First-principles data

With DFT-PBEsol, we obtain for the (100) surface of SrIn8 (I4/mmm) (9.8 Å film) (remark: doubtful: the cells may differ in a second way, such as a distortion that only some of them made, so their differences needn't come from the stated change) a work function of 3.95 eV.
With mBEEF, we obtain for an antimony substitutional on selenium (site 1 of 2) in triclinic SeS₂ (P1, #1) (substitution level 1/12) a theoretical widest gap near the Fermi level of 0.923 eV and a theoretical gap between filled and empty levels of 0.923 eV.
With r²SCAN+SOC, we obtain for neutral copper on the antimony site (5-fold site) in tetragonal barium palladium copper antimonide (BaPdCuSb₂) (P4/nmm, #129) (pure-element reservoirs, 30-atom supercell) (remark: doubtful: it includes the strain energy of another functional's geometry) a defect formation energy of 2.38 eV.
With DFT-PBEsol, we obtain for monoclinic Sc₄Te₅Se (C2, #5) (remark: doubtful: the gap is so narrow that the bands may be inverted) a hole mass (harmonic mean over directions) of 0.129 m_e.
Calculations on a bismuth substitutional on tellurium in trigonal SnPb₂Se₂Te (P3̄m1, #164) (substitution level 1/4) with hybrid DFT (HSE06) (remark: doubtful) yield a substitution energy of 1.75 eV.
With DFT-PBEsol, we obtain for monoclinic Ca₆O₅F (C2/m, #12) an energy of formation of -2.95 eV/atom.
With hybrid DFT (HSE06), we obtain for orthorhombic IrCs₂OCl₅ (Cmcm, #63) a theoretical widest gap near the Fermi level of 2.757 eV, a theoretical gap between filled and empty levels of 2.757 eV and a largest spin moment on one atom of 0.872 μB.
With MS1, we obtain for an arsenic substitutional on selenium (site 2 of 4) in trigonal Ga₅In₃Se₄S₄ (P3m1, #156) (substitution level 1/12) (remark: doubtful: the moment doesn't fit the electron count, so bands are partly filled on this k-mesh) a net spin moment of the cell of 0.622 μB and a largest spin moment on one atom of 0.165 μB.
Calculations on triclinic Cd₂Ba₂SeS₃O₁₆ (P1, #1) with DFT (r2SCAN) yield a mean distance from Se to its 4 nearest neighbours of 1.655 Å.
Calculations on Y2Co4Si3P (P4mm) with DFT-PBEsol yield a density of states within about 0.4 eV of the Fermi level of 0.644 states/eV per atom, a spin polarisation near the Fermi level of 6.68 % and a largest spin moment on one atom of 0.278 μB.
Calculations on a neutral Se vacancy (site 3 of 3) in HfSeTe (Cm) (27-atom cell, from the pure elements) with r²SCAN+D3(BJ) yield a defect formation energy of 4.10 eV.
With DFT-PBEsol, we obtain for a barium substitutional on lanthanum (6-fold site) in tetragonal lanthanum ruthenium telluride (La₃RuTe₂) (I4/mmm, #139) (substitution level 1/15) a substitution energy of 0.38 eV.
Calculations on rhombohedral Po₂Bi₂S (R3̄m, #166) with PET-MAD-S 1.6+D3(BJ) (machine-learned potential) yield a volume of 32.2 Å³/atom.
With HSE06+D3(BJ), we obtain for trigonal La₂H₂Cl₃I (P3m1, #156) a theoretical widest gap near the Fermi level of 4.533 eV and a theoretical gap between filled and empty levels of 4.533 eV.
Calculations on a neutral germanium monovacancy in tetragonal lanthanum manganese germanide (LaMnGe) (P4/nmm, #129) (supercell size: 24 atoms) with DFT (r2SCAN) (remark: doubtful: it relaxed to a cell whose proportions differ from the given one's by over 8%) yield a density of states within about 0.4 eV of the Fermi level of 0.651 states/eV per atom, a spin polarisation near the Fermi level of -45.77 %, a net spin moment of the cell of 29.91 μB and a largest spin moment on one atom of 4.099 μB.
Calculations on triclinic Sc₈Te₃S₅Se₂ (P1, #1) with DFT (r2SCAN) yield a volume of 22.5 Å³/atom.